Calculated properties

- transition state of the gas-phase abstraction Ti(N(CH3)2)2Cl2 + H → Ti(N(CH3)2)2Cl + HCl, doublet path: ωB97X-D3(BJ) breaking titanium–chlorine bond distance 2.27 Å, MBO of the breaking Ti–Cl bond 0.86, H-Cl distance (forming bond) 1.60 Å, Mayer bond order of the forming H-Cl bond 0.41
- reactant complex of the gas-phase ligand exchange Ti(N(CH3)2)2Cl2 + Zn(C2H5)2 → Ti(N(CH3)2)2(C2H5)Cl + Zn(C2H5)Cl, singlet: ωB97X-D3(BJ) Ti–Cl separation for the bond that undergoes scission in the reaction 2.24 Å, Mayer bond order of the reaction's scissile Ti–Cl bond 1.02, Zn–C separation for the bond that undergoes scission in the reaction 1.98 Å, Mayer bond order of the reaction's scissile Zn–C bond 0.97, distance between the Ti and C atoms that become bonded in the reaction 3.69 Å, Mayer bond index of the Ti-C bond that the reaction creates 0.03